When CuSnTeO6 in C2/c is calculated with r2SCAN meta-GGA, the ratio of bulk to shear moduli (K/G) is 2.08, the longitudinal sound velocity vL is 4.98 km s⁻¹, the transverse elastic wave velocity vt is 2.69 km s⁻¹, the Debye velocity is 3.01 km s⁻¹, the Debye characteristic temperature is 393 K and the κL,min is 1.1 W/(m·K). When Li2TlSbCl6 in R-3 is calculated with r2SCAN+rVV10, the frequency of the uppermost Sb NQR line is 6.13 MHz, the Cl-site Vzz is 9.10 ×10²¹ V/m², the (Vxx − Vyy)/Vzz at the Cl site is 0.17, the magnitude of CQ(Cl) is 18.0 MHz and the frequency of the uppermost Cl NQR line is 9.03 MHz. We ran r2SCAN meta-GGA on gamma2-Cr5Al8 and found that its Cr 3d electron count per atom (filled states) is 5.2, its occupied Cr 3d band center relative to the Fermi level is -2.25 eV, its Al 3p electron count per atom (filled states) is 2.2 and its occupied Al 3p band center relative to the Fermi level is -4.02 eV. When MgSnVF6 in P-31c is calculated with r2SCAN+U, the elastic stiffness constant C11 is 118 GPa, the elastic stiffness constant C12 is 68.7 GPa, the elastic stiffness constant C13 is 60.4 GPa, the elastic stiffness constant C33 is 75.0 GPa, the elastic stiffness constant C44 is 32.3 GPa and the elastic stiffness constant C15 is 8.7 GPa. We ran r2SCAN+rVV10 on GaI2Cl in P-1 and found that its atomic volume is 37.1 Å³/atom. When MoPt2-type CrNi2 in Immm is calculated with r2SCAN meta-GGA, the Cr-site Vzz is 0.32 ×10²¹ V/m², the (Vxx − Vyy)/Vzz at the Cr site is 0.12, the magnitude of CQ(Cr) is 1.16 MHz, the frequency of the uppermost Cr NQR line is 0.581 MHz, the Ni-site Vzz is 1.43 ×10²¹ V/m² and the (Vxx − Vyy)/Vzz at the Ni site is 0.76. We ran r2SCAN+rVV10 on CsAsS in C2/m and found that its atomic volume is 32.4 Å³/atom. When CsNa2PuF6 in R3 is calculated with r2SCAN meta-GGA, the energy offset ΔE to the next same-spin valence band is 0.12 eV. We ran r2SCAN+rVV10 shifted to the HSE06 gap on bismuth(V) fluoride in C2/c and found that its direct absorption onset at α = 1 μm⁻¹ is 4.56 eV, its calculated absorption onset energy minus bandgap is 0.38 eV, its direct absorption onset at α = 10 μm⁻¹ is 4.90 eV, its direct contribution to the absorption coefficient at 589 nm is 0.00 per μm and its maximum theoretical PV efficiency for a 0.5-micrometer-thick absorber (direct absorption only) is 0.0 %. When AuO in P2_1/c is calculated with r2SCAN meta-GGA, the conduction-band effective mass is 0.88 m₀. We ran r2SCAN+U on columbite cobalt(II) niobate and found that its magnitude of CQ(Nb) is 56.7 MHz and its frequency of the uppermost Nb NQR line is 9.39 MHz. We ran HSE06 hybrid DFT on MnH3C7O3 in P-1 and found that its calculated electronic band gap is 3.87 eV. We ran r2SCAN+rVV10 on oxygen in Fmmm and found that its max. atomic-sphere spin moment ms is 0.54 μB. When Ba2TaO5 in Pnma is calculated with r2SCAN meta-GGA, the ⟨V_Bader⟩(Ba) is 23.3 Å³, the ⟨V_Bader⟩(Ta) is 9.3 Å³ and the ⟨V_Bader⟩(O) is 14.5 Å³. When Mo2Fe3Ni in P6_3/mmc is calculated with r2SCAN meta-GGA, the volume-normalised absorption cross-section of a small spherical particle in water over 400–700 nm is 9.9 μm²/μm³ and the volume-normalised absorption cross-section of a small spherical particle in water over 700–1350 nm is 3.1 μm²/μm³. When SrZn in Pm-3m is calculated with r2SCAN meta-GGA, the volume-normalised absorption cross-section of a small spherical particle in water over 400–700 nm is 38 μm²/μm³ and the volume-normalised absorption cross-section of a small spherical particle in water over 700–1350 nm is 7.5 μm²/μm³.